DFT results

At the r2SCAN level, the (001) surface of YAsTe [Pnma] (6.0 Å film) shows a surface energy of 1.08 J/m2.
At the HISS level, the (010) surface of TaW3 [Immm] (9.0 Å film) (remark: doubtful: it includes the strain energy of another functional's geometry) shows a surface energy of 3.80 J/m2.
According to r2SCAN, the (112̄0) Y₂CuAl₃ surface [P3m1] (d_slab = 6.6 Å) has a surface energy of 1.36 J/m2.
According to PBEsol, the (100) Pd₅Au surface [C2/m] (d_slab = 4.5 Å) has a surface energy of 1.58 J/m2.
According to PET-OMat-S+D3(BJ) (machine-learned potential), the (010) surface of MgVO3 [Cmcm] (5.1 Å film) has a surface energy of 1.00 J/m2.
According to r²SCAN+rVV10, the (112̄0) In₂AuCoSb₂ surface [R3̄m] (d_slab = 4.4 Å) has a surface energy of 0.85 J/m2.
At the optPBE-vdW level, the (001) B20 NiSi surface (d_slab = 8.9 Å) shows a surface energy of 0.89 J/m2.
At the PBEsol level, the (112̄0) Cd₂ZnS₂Te surface [P3m1] (d_slab = 8.3 Å) shows a surface energy of 0.20 J/m2.
According to vdW-DF2, the (101̄0) Hf₂Si surface [P6̄2m] (d_slab = 6.3 Å) (remark: doubtful: it includes the strain energy of another functional's geometry) has a surface energy of 1.96 J/m2.
At the HISS level, the (110) surface of CsKAgSb [Ama2] (10.2 Å film) (remark: doubtful: it includes the strain energy of another functional's geometry) shows a surface energy of 0.40 J/m2.
According to PBEsol, the (010) InGaBP₃ surface [Cm] (d_slab = 5.5 Å) has a surface energy of 0.84 J/m2.
At the HSE06 level, the (110) surface of Ru2Co3Al5 [P4/mmm] (8.2 Å film) (remark: doubtful: it includes the strain energy of another functional's geometry) shows a surface energy of 2.48 J/m2.
At the r2SCAN level, the (100) Co₃Ag₂Cu₂ surface [I4mm] (d_slab = 6.6 Å) (remark: doubtful: it includes the strain energy of another functional's geometry) shows a surface energy of 1.63 J/m2.
According to BEEF-vdW, the (010) Y₂PdGa₂ surface [C2/m] (d_slab = 4.3 Å) (remark: doubtful: it includes the strain energy of another functional's geometry) has a surface energy of 1.30 J/m2.
At the HSEsol level, the (110) Hf₃TiPd₂ surface [P4mm] (d_slab = 9.1 Å) (remark: doubtful: it includes the strain energy of another functional's geometry) shows a surface energy of 2.07 J/m2.
At the r²SCAN-L level, the (110) ZrIr₂Zn surface [Fm3̄m] (d_slab = 8.9 Å) (remark: doubtful: it includes the strain energy of another functional's geometry) shows a surface energy of 1.85 J/m2.
At the r2SCAN level, the (110) MgScCu₂ surface [Fm3̄m] (d_slab = 4.5 Å) shows a surface energy of 1.30 J/m2.
According to PBEsol, the (010) CrPd₂Au₆ surface [C2/m] (d_slab = 6.0 Å) (remark: not the ground state) has a surface energy of 1.50 J/m2.
At the r²SCAN+D3(BJ)-ATM level, the (100) surface of La3Cu2Sn2 [Immm] (8.8 Å film) (remark: doubtful: it includes the strain energy of another functional's geometry) shows a surface energy of 1.20 J/m2.
At the HSE06 level, the (100) surface of TaNb4Ge3 [I4/mcm] (10.1 Å film) (remark: doubtful: it includes the strain energy of another functional's geometry) shows a surface energy of 2.65 J/m2.
According to PBEsol, the (101) surface of Y5RhAu4 [P4/mmm] (10.3 Å film) has a surface energy of 1.40 J/m2.
At the HISS level, the (311) L12 MnNi₃ surface [Pm3̄m] (d_slab = 4.2 Å) (remark: doubtful: it includes the strain energy of another functional's geometry) shows a surface energy of 1.84 J/m2.
According to PBEsol, the (101̄0) Ti₃ZnN surface [P6₃/mmc] (d_slab = 19.6 Å) has a surface energy of 2.15 J/m2.
According to MS1, the (110) surface of MgRuIrGe [F-43m] (6.4 Å film) (remark: doubtful: it includes the strain energy of another functional's geometry) has a surface energy of 1.89 J/m2.